compound & case & functional & remark & result \\
\hline
amorphous SiO2 on β-Ga2O3(-201) & Si atom (bonded to 4 O at 1.57 to 1.79 Å; 3.3 Å from the defect's centre; 3.6 Å into the amorphous SiO2 from the interface) at an O vacancy (charge +2; 1.3 Å into the amorphous SiO2 from the interface) in a stack & r²SCAN ΔSCF on HSE06 geometries & atoms' shifts narrowly missed their lab check; one small model of the interface; includes a wider rearrangement of the stack; atoms move off their sites; the frozen core made Si's shifts 12% too large in test molecules & Si 2p core-level shift relative to the same atom in the defect-free structure 1.01 eV \\
ZrO2/SiO2 on Si(001) & Si atom (bonded to 3 O at 1.62 to 1.67 Å and 1 Si at 2.51 Å; 1.4 Å from the defect's centre; 2.4 Å into the amorphous SiO2 from the Si/SiO2 interface at the channel's upper face) at an O vacancy (charge 0; 2.2 Å into the amorphous SiO2 from the Si/SiO2 interface at the channel's upper face) in a stack & PBEsol ΔSCF on HSE06 geometries & atoms' shifts narrowly missed their lab check; one small model of the interface; the frozen core made Si's shifts 12% too large in test molecules; includes this model's interface dipole & Si 2p binding energy shift with respect to the average in the interior of defect-free silicon 2.89 eV; ΔE_init(Si 2p) relative to the mean binding energy inside the defect-free Si 1.45 eV; ΔBE(Si 2p), final-state term, w.r.t. mean line inside defect-free Si 1.44 eV \\
Si3N4 on the polar faces of Al0.25Ga0.75N & Si atom (bonded to 4 N at 1.66 to 1.76 Å; 3.4 Å from the defect's centre; 3.3 Å into the amorphous Si3N4 from the interface at the N face (000-1) of Al0.25Ga0.75N) at an N vacancy (charge -1; 4.0 Å into the amorphous Si3N4 from the interface at the N face (000-1) of Al0.25Ga0.75N) in a stack & r²SCAN ΔSCF on HSE06 geometries & atoms' shifts narrowly missed their lab check; one small model of the interface; a bond of the stack has broken; the frozen core made Si's shifts 12% too large in test molecules & ΔBE(Si 2p) vs. the interior mean of defect-free amorphous Si₃N₄ -0.95 eV \\
HfO₂/SiO₂/Si₀.₇₅Ge₀.₂₅(001) (channel strained to Si) & Si atom (bonded to 1 H at 1.49 Å, 2 Si at 2.35 to 2.36 Å and 1 Ge at 2.40 Å; bonded to the added H; 1.5 Å into the Si0.75Ge0.25 from the Si0.75Ge0.25/SiO2 interface at the channel's upper face) at a Si vacancy with added H (charge 0; spin moment 1 μB; 2.7 Å into the Si0.75Ge0.25 from the Si0.75Ge0.25/SiO2 interface at the channel's upper face) in a stack & HSE06 ΔSCF & atoms' shifts narrowly missed their lab check; one small model of the interface; the alloy is an ordered stand-in; the mean of any spin-split line; the frozen core made Si's shifts 12% too large in test molecules & Si 2p core-level shift relative to the same atom in the defect-free structure -0.05 eV \\
SiO₂-capped Si₀.₅Ge₀.₅(001) pseudomorphically strained to silicon & Si atom (bonded to 3 O at 1.62 to 1.65 Å and 1 Si at 2.51 Å; 1.3 Å from the defect's centre; 5.3 Å into the amorphous SiO2 from the interface) at an O vacancy (charge 0; 4.5 Å into the amorphous SiO2 from the interface) in a stack & PBEsol ΔSCF on HSE06 geometries & atoms' shifts narrowly missed their lab check; one small model of the interface; the alloy is an ordered stand-in; a final state kept from drawing electrons into an empty level; the frozen core made Si's shifts 12% too large in test molecules; includes this model's interface dipole & E_B(Si 2p) − ⟨E_B⟩(Si 2p inside defect-free Si₀.₅Ge₀.₅) 3.50 eV; initial-state part of ΔE_B(Si 2p) w.r.t. the mean E_B of interior sites in Si₀.₅Ge₀.₅ with the defect absent 1.60 eV; ΔE_B(Si 2p), final-state component, referred to the average line inside the Si₀.₅Ge₀.₅ in the defect-free structure 1.90 eV \\
SiO₂ on the {0001} faces of 4H-SiC & Si atom (bonded to 1 H at 1.46 Å and 3 C at 1.87 to 1.92 Å; bonded to the added H; 0.8 Å into the 4H-SiC from the interface at the Si face (0001) of 4H-SiC) at an O vacancy with added 2 H (charge 0; 1.0 Å into the amorphous SiO2 from the interface at the Si face (0001) of 4H-SiC) in a stack & r²SCAN ΔSCF on HSE06 geometries & atoms' shifts narrowly missed their lab check; one small model of the interface; the frozen core made Si's shifts 12% too large in test molecules & Si 2p core-level shift relative to the same atom in the defect-free structure -0.83 eV \\
a-SiO₂ with Pt(111) top and bottom electrodes & Si atom (bonded to 4 O at 1.59 to 1.66 Å; 5.0 Å into the amorphous SiO2 from the electrode's outer plane) in a stack & r²SCAN ΔSCF & atoms' shifts narrowly missed their lab check; one small model of the interface; the stack has a lower, rebuilt form; the shift's zero is unsure by a few tenths of an eV; the frozen core made Si's shifts 12% too large in test molecules & Si 2p peak shift toward higher binding energy from the average position in a-SiO₂ at 3 to 5.5 Å from the metal surface 0.19 eV \\
SiO₂/Si(110) stack & Si atom (bonded to 4 Si at 2.37 to 2.54 Å; 1.4 Å from the defect's centre; 0.3 Å into the Si from the interface) at an O vacancy (charge 0; 0.9 Å into the amorphous SiO2 from the interface) in a stack & PBEsol ΔSCF on HSE06 geometries & atoms' shifts narrowly missed their lab check; one small model of the interface; the frozen core made Si's shifts 12% too large in test molecules & Si 2p core-level shift relative to the same atom in the defect-free structure -0.54 eV; contribution of initial-state effects to the silicon 2p XPS shift compared with the same atom without the defect -0.24 eV; contribution of final-state screening to the silicon 2p XPS shift compared with the same atom without the defect -0.30 eV \\